Computed values

neutral aqueous hydrolysis of SiF3–OSiH3 (a cluster mimicking SiO2) at the Si–O bond, in neat water with 2 additional explicit waters, associative route
functional: ωB97M-V/C-PCM//B3LYP-D4
remark: this method missed its lab check
free energy of activation ΔG_act (25 °C, max. rise from reactants or any prior minimum): 35.2 kJ mol⁻¹
log₁₀(k_TST/s⁻¹) per bond (pure H₂O, 25 °C): 6.6

aqueous cleavage of the Si-H bond of Si-H at a corner of a ten-atom cage cut from silicon and capped with H, as on a (111) face (a cluster model of silicon) by water (helped by NH3), 3 additional explicit H₂O, etchant at 1 mol L⁻¹, associative reaction path
functional: LC-ωPBE-D3(BJ)/SMD//B3LYP-D4
remark: this method missed its lab check
free energy of activation ΔG_act (25 °C, max. rise from reactants or any prior minimum): 115.2 kJ mol⁻¹
log10 of the per-bond transition state theory rate in s⁻¹ at 25 °C in 1 M etchant: -7.4

oxidation of the Si-Si bond in the silicon cluster model SiH2(OH)-SiH3 by aqueous H2O2/NH3, extra explicit H2O: 3, etchant: 1 M and preassociated, oxidation: multistep
functional: ωB97M-V/C-PCM//B3LYP-D4
remark: this method missed its lab check
free energy of activation ΔG_act (25 °C, max. rise from reactants or any prior minimum): 54.9 kJ mol⁻¹
common logarithm of the transition-state theory (TST) rate per bond per second with 1 molar pre-associated etchant at 25 °C: 3.2

the aqueous oxidation of the Si-Si bond of SiF-Si at a corner of a ten-atom cage cut from silicon and capped with H, as on a (111) face (a cluster model of silicon) by ClO⁻, 3 further explicit waters, etchant at 1 mol/L, an alternative to the lowest path found, one-step oxidation
functional: LC-ωPBE-D3(BJ)/SMD//B3LYP-D4
remark: this method missed its lab check; rough, as a constrained structure stands in for a saddle; only the oxidant's O transfer was searched, and its Cl transfer may be much faster
free energy of activation ΔG_act (25 °C, max. rise from reactants or any prior minimum): 50.0 kJ mol⁻¹

the aqueous cleavage of the Si-C bond of Si(OH)F2-CH3 (a cluster model of a low-k organosilicate) by water (helped by NH3), 3 further explicit waters, etchant at 1 mol/L, associative path
functional: r2SCAN-D4/SMD//B3LYP-D4
remark: this method missed its lab check
free energy of activation ΔG_act (25 °C, max. rise from reactants or any prior minimum): 128.3 kJ mol⁻¹
log10 of the per-bond transition state theory rate in s⁻¹ at 25 °C in 1 M etchant: -9.7

Si-O bond cleavage of the Si(CH2Cl)(CH3)2-OSiH3 cluster for a silylated oxide or low-k film, via acid hydrolysis by H3O⁺ in water, 1 M etchant, +3 explicit H2O, direct reaction, no adduct formed
functional: LC-ωPBE-D3(BJ)/SMD//B3LYP-D4
remark: this method missed its lab check; probably too high, as the hydronium must stay beside the bond
free energy of activation ΔG_act (25 °C, max. rise from reactants or any prior minimum): 99.0 kJ mol⁻¹
log10 of the per-bond transition state theory rate in s⁻¹ at 25 °C in 1 M etchant: -4.5

aqueous oxidation of the Si-H bond of SiH(CH3)2-H (a cluster model of hydrogen-rich SiC or SiCO) by HO2⁻, extra explicit H2O: 3, etchant: 1 mol/L, path: alternative to lowest found, mechanism: multistep oxidation
functional: LC-ωPBE-D3(BJ)/SMD//B3LYP-D4
remark: this method missed its lab check
free energy of activation ΔG_act (25 °C, max. rise from reactants or any prior minimum): 112.1 kJ mol⁻¹

oxidation of the Si–H bond in the SiGe cluster model SiH(GeH3)2–H by ClO⁻ in water, multistep oxidation in 1 M etchant with 3 extra explicit solvent waters
functional: PBE0-D3(BJ)/SMD//B3LYP-D4
remark: this method missed its lab check; only the oxidant's O transfer was searched, and its Cl transfer may be much faster
free energy of activation ΔG_act (25 °C, max. rise from reactants or any prior minimum): 78.1 kJ mol⁻¹
log10 of the per-bond transition state theory rate in s⁻¹ at 25 °C in 1 M etchant: -0.9

aqueous-phase Si–N bond scission in the SiCN cluster model Si(CH3)(OH)2-NHSiH3 by HF in the presence of HCl, associative reaction path, 1 M etchant as a preformed complex, 3 added explicit waters
functional: LC-ωPBE-D3(BJ)/SMD//B3LYP-D4
remark: this method missed its lab check; ωB97M-V's Si-N barriers are far below those from measured etch rates
free energy of activation ΔG_act (25 °C, max. rise from reactants or any prior minimum): 27.8 kJ mol⁻¹
common logarithm of the transition-state theory (TST) rate per bond per second with 1 molar pre-associated etchant at 25 °C: 7.9

wet-etch step in which H3PO4 in water breaks the Ge-O bond of Ge(OH)3-OSiH3 (cluster model of the oxide formed on SiGe), 4 additional explicit H₂O, etchant at 1 mol L⁻¹, associative reaction path
functional: ωB97M-V/SMD//B3LYP-D4
remark: this method missed its lab check
free energy of activation ΔG_act (25 °C, max. rise from reactants or any prior minimum): 49.3 kJ mol⁻¹
log10 of the per-bond transition state theory rate in s⁻¹ at 25 °C in 1 M etchant: 4.2
log k2 (Eyring, per bond, k2 in M⁻¹ s⁻¹, 25 °C, infinite dilution): 4.2

cleavage of the Si–N bond in the cluster model Si(OSiH3)(NH2)2–NHSiH3 of silicon oxynitride by HF with HCl in water, associative reaction path, 1 M etchant as a preformed complex, 3 added explicit waters
functional: PBE0-D3(BJ)/SMD//B3LYP-D4
remark: this method missed its lab check; probably overstates the barrier, as another protonated group would leave first; ωB97M-V's Si-N barriers are far below those from measured etch rates
free energy of activation ΔG_act (25 °C, max. rise from reactants or any prior minimum): 33.9 kJ mol⁻¹
common logarithm of the transition-state theory (TST) rate per bond per second with 1 molar pre-associated etchant at 25 °C: 6.9

the aqueous cleavage of the Si-O bond of SiF3-OSiH3 (a cluster model of SiO2) by HF2⁻, 3 further explicit waters, etchant at 1 mol/L, an alternative to the lowest path found, associative path
functional: ωB97M-V/SMD//B3LYP-D4
remark: this method missed its lab check
free energy of activation ΔG_act (25 °C, max. rise from reactants or any prior minimum): 25.9 kJ mol⁻¹

aqueous cleavage of the Si-O bond of Si(OH)3-OB(OH)3⁻ (a cluster model of borosilicate glass) by H3PO4 with H3O⁺, associative reaction path, 1 M etchant as a preformed complex, 3 added explicit waters
functional: r2SCAN-D4/SMD//B3LYP-D4
remark: this method missed its lab check
free energy of activation ΔG_act (25 °C, max. rise from reactants or any prior minimum): 58.6 kJ mol⁻¹
common logarithm of the transition-state theory (TST) rate per bond per second with 1 molar pre-associated etchant at 25 °C: 2.5

Si-Si bond of Si(OH)-Si at a corner of an H-terminated ten-atom silicon cluster (a (111) surface model), oxidized by H2O2 in the presence of HCl in water, 3 further explicit H2O molecules, [etchant] 1 M, preassociated, alternative path, one-step oxidation pathway
functional: LC-ωPBE-D3(BJ)/SMD//B3LYP-D4
remark: this method missed its lab check
free energy of activation ΔG_act (25 °C, max. rise from reactants or any prior minimum): 162.3 kJ mol⁻¹

breaking of the Zr-O bond by H3PO4(aq) in zirconium silicate modeled as the cluster Zr(OSiH3)2(OH)-OSiH3, 3 additional explicit water molecules, 1 M etchant, alternative to the lowest pathway found, incoming group binds to the metal first
functional: r2SCAN-D4/SMD//B3LYP-D4
remark: this method missed its lab check; rough, as a constrained structure stands in for a saddle; the metal has fewer neighbors than in many solids, so may react far more easily than its film; the metal may hold too few waters; ωB97M-V's barriers on metals are below measured ones; forms with a further bridge, which can be much lower, were left out
free energy of activation ΔG_act (25 °C, max. rise from reactants or any prior minimum): 55.0 kJ mol⁻¹

the aqueous oxidation of the Ge-H bond of Ge(GeH3)F2-H (a cluster model of germanium) by peracetic acid, 3 further explicit waters, etchant at 1 mol/L, an alternative to the lowest path found, one-step oxidation
functional: ωB97M-V/C-PCM//B3LYP-D4
remark: this method missed its lab check; probably too high, as this functional overestimates saddles with a long O-O bond; ωB97M-V's barriers for Ge and SiGe are far above those from measured etch rates
free energy of activation ΔG_act (25 °C, max. rise from reactants or any prior minimum): 142.9 kJ mol⁻¹

reaction of water with Ge(OH)3-OSiH3 (SiGe oxide cluster model) that breaks the Ge–O bond in aqueous solution, 1 M etchant, no further explicit water, direct path not via an adduct
functional: r2SCAN-D4/SMD//B3LYP-D4
remark: this method missed its lab check
free energy of activation ΔG_act (25 °C, max. rise from reactants or any prior minimum): 93.0 kJ mol⁻¹
log₁₀(k_TST/s⁻¹) per bond (pure H₂O, 25 °C): -3.5

aqueous cleavage of the Si-Br bond of Si(SiH3)3-Br (a cluster model of silicon after a halogen's etch) by water (helped by F⁻), 3 additional explicit H₂O, etchant at 1 mol L⁻¹, associative reaction path
functional: ωB97M-V/SMD//B3LYP-D4
remark: this method missed its lab check; rough, as its top isn't a saddle
free energy of activation ΔG_act (25 °C, max. rise from reactants or any prior minimum): 22.9 kJ mol⁻¹
log10 of the per-bond transition state theory rate in s⁻¹ at 25 °C in 1 M etchant: 8.8
log k2 (Eyring, per bond, k2 in M⁻¹ s⁻¹, 25 °C, infinite dilution): 8.8

the aqueous cleavage of the Si-Si bond of SiHF-Si on an edge of a ten-atom cage cut from silicon and capped with H, as on a (100) face (a cluster model of silicon) by HF2⁻ with NH4⁺, 3 further explicit waters, etchant at 1 mol/L, its parts already together, associative path
functional: LC-ωPBE-D3(BJ)/SMD//B3LYP-D4
remark: this method missed its lab check
free energy of activation ΔG_act (25 °C, max. rise from reactants or any prior minimum): 80.3 kJ mol⁻¹
common logarithm of the transition-state theory (TST) rate per bond per second with 1 molar pre-associated etchant at 25 °C: -1.3

the aqueous cleavage of the Si-O bond of Si(OH)3-OB(OH)3⁻ (a cluster model of borosilicate glass) by HF2⁻ with NH4⁺, 3 further explicit waters, etchant at 1 mol/L, its parts already together, associative path
functional: LC-ωPBE-D3(BJ)/SMD//B3LYP-D4
remark: this method missed its lab check
free energy of activation ΔG_act (25 °C, max. rise from reactants or any prior minimum): 49.9 kJ mol⁻¹
common logarithm of the transition-state theory (TST) rate per bond per second with 1 molar pre-associated etchant at 25 °C: 4.0

oxidative attack of aqueous H2O2, together with NH3, on the Ge–Si bond of the SiGe model cluster GeH2(OH)-SiH3, extra explicit H2O: 3, etchant: 1 M and preassociated, oxidation: multistep
functional: LC-ωPBE-D3(BJ)/SMD//B3LYP-D4
remark: this method missed its lab check; ωB97M-V's barriers for Ge and SiGe are far above those from measured etch rates
free energy of activation ΔG_act (25 °C, max. rise from reactants or any prior minimum): 100.9 kJ mol⁻¹
common logarithm of the transition-state theory (TST) rate per bond per second with 1 molar pre-associated etchant at 25 °C: -4.9

the aqueous cleavage of the Si-C bond of Si(OH)F2-CH3 (a cluster model of a low-k organosilicate) by F⁻ with NH4⁺, 3 further explicit waters, etchant at 1 mol/L, its parts already together, associative path
functional: r2SCAN-D4/SMD//B3LYP-D4
remark: this method missed its lab check
free energy of activation ΔG_act (25 °C, max. rise from reactants or any prior minimum): 134.6 kJ mol⁻¹
common logarithm of the transition-state theory (TST) rate per bond per second with 1 molar pre-associated etchant at 25 °C: -10.8

breaking of the Sn-O bond by HCl(aq) in tin silicate modeled as the cluster SnF3-OSi(OH)3, 3 additional explicit water molecules, 1 M preassociated etchant, incoming ligand binds to the metal first
functional: ωB97M-V/SMD//B3LYP-D4
remark: this method missed its lab check; the metal has fewer neighbors than in many solids, so may react far more easily than its film; the metal may hold too few waters; ωB97M-V's barriers on metals are below measured ones; forms with a further bridge, which can be much lower, were left out
free energy of activation ΔG_act (25 °C, max. rise from reactants or any prior minimum): 41.9 kJ mol⁻¹
common logarithm of the transition-state theory (TST) rate per bond per second with 1 molar pre-associated etchant at 25 °C: 5.5

aqueous cleavage of the Si-C bond of Si(OH)2-CH2 in the ring Si(OH)2CH2(SiH2CH2)2 (a cluster model of SiC or SiCO) by HF, 3 additional explicit waters, 1 M etchant, alternative (not the lowest) path, dissociative mechanism
functional: r2SCAN-D4/SMD//B3LYP-D4
remark: this method missed its lab check
free energy of activation ΔG_act (25 °C, max. rise from reactants or any prior minimum): 163.1 kJ mol⁻¹

cleavage of the In–O bond by HF in water for the In(OH)2(H2O)-OIn(OH)2(H2O) cluster model of In2O3, extra explicit waters: 3, etchant: 1 M, path: new group binds to the metal first
functional: PBE0-D3(BJ)/SMD//B3LYP-D4
remark: this method missed its lab check; the metal has fewer neighbors than in many solids, so may react far more easily than its film; the metal may hold too few waters; ωB97M-V's barriers on metals are below measured ones; forms with a further bridge, which can be much lower, were left out
free energy of activation ΔG_act (25 °C, max. rise from reactants or any prior minimum): 38.4 kJ mol⁻¹
log10 of the per-bond transition state theory rate in s⁻¹ at 25 °C in 1 M etchant: 6.1

the aqueous cleavage of the Si-N bond of SiF3-N(CH3)SiH3 (a cluster model of SiCN) by HF with H3O⁺, 3 further explicit waters, etchant at 1 mol/L, its parts already together, associative path
functional: LC-ωPBE-D3(BJ)/SMD//B3LYP-D4
remark: this method missed its lab check; rough, as its top isn't a saddle; ωB97M-V's Si-N barriers are far below those from measured etch rates
overall free-energy barrier ΔG‡ (25 °C, largest climb from the reactants or any earlier minimum, even an off-pathway one): 57.4 kJ mol⁻¹
common logarithm of the transition-state theory (TST) rate per bond per second with 1 molar pre-associated etchant at 25 °C: 2.7

breaking of the silicon-silicon bond in Si(SiH3)(OH)2-SiH3 (a molecular model of silicon) by HF under aqueous conditions, 6 additional explicit H₂O, etchant at 1 mol L⁻¹, associative reaction path
functional: ωB97M-V/C-PCM//B3LYP-D4
remark: this method missed its lab check; rough, as its top isn't a saddle
free energy of activation ΔG_act (25 °C, max. rise from reactants or any prior minimum): 71.1 kJ mol⁻¹
log10 of the per-bond transition state theory rate in s⁻¹ at 25 °C in 1 M etchant: 0.3

Si-O scission by HF2⁻(aq) in Si(CH2CH2CF3)(CH3)2-OSiH3 (silylated oxide/low-k cluster model), 3 additional explicit H₂O, etchant at 1 mol L⁻¹, associative reaction path
functional: r2SCAN-D4/SMD//B3LYP-D4
remark: this method missed its lab check
free energy of activation ΔG_act (25 °C, max. rise from reactants or any prior minimum): 84.2 kJ mol⁻¹
log10 of the per-bond transition state theory rate in s⁻¹ at 25 °C in 1 M etchant: -2.0

cleavage of the In–O bond of the indium silicate cluster model In(OH)2(H2O)-OSi(OH)3 by HF2⁻ in water, extra explicit waters: 3, etchant: 1 M, path: new group binds to the metal first
functional: ωB97M-V/SMD//B3LYP-D4
remark: this method missed its lab check; the metal has fewer neighbors than in many solids, so may react far more easily than its film; the metal may hold too few waters; ωB97M-V's barriers on metals are below measured ones; forms with a further bridge, which can be much lower, were left out
free energy of activation ΔG_act (25 °C, max. rise from reactants or any prior minimum): 35.4 kJ mol⁻¹
log10 of the per-bond transition state theory rate in s⁻¹ at 25 °C in 1 M etchant: 6.6

the aqueous cleavage of the Si-H bond of Si(SiH3)2F-H (a cluster model of silicon) by water (helped by NH3), 3 further explicit waters, etchant at 1 mol/L, associative path
functional: DLPNO-CCSD(T)/CBS//B3LYP-D4 plus ωB97M-V/SMD solvation
remark: this method missed its lab check
free energy of activation ΔG_act (25 °C, max. rise from reactants or any prior minimum): 67.7 kJ mol⁻¹
log10 of the per-bond transition state theory rate in s⁻¹ at 25 °C in 1 M etchant: 0.9

the aqueous cleavage of the Ge-Si bond of Ge(SiH3)(OH)F-SiH3 (a cluster model of SiGe) by HF, 3 further explicit waters, etchant at 1 mol/L, an alternative to the lowest path found, associative path
functional: PBE0-D3(BJ)/SMD//B3LYP-D4
remark: this method missed its lab check; ωB97M-V's barriers for Ge and SiGe are far above those from measured etch rates
free energy of activation ΔG_act (25 °C, max. rise from reactants or any prior minimum): 158.4 kJ mol⁻¹

neutral aqueous hydrolysis of Ge(OH)3–OGe(OH)3 (a cluster mimicking GeO2) at the Ge–O bond, 1 further explicit water, in pure water, an alternative to the lowest path found, associative path
functional: LC-ωPBE-D3(BJ)/SMD//B3LYP-D4
remark: this method missed its lab check
free energy of activation ΔG_act (25 °C, max. rise from reactants or any prior minimum): 75.8 kJ mol⁻¹